Computed values

* YAB (Al3B4O12Y), Mg_{Al}: r²SCAN with HSE06 band edges (remark: further charges may be stable) PL FWHM (300 K, electron capture, initial charge 0) 0.90 eV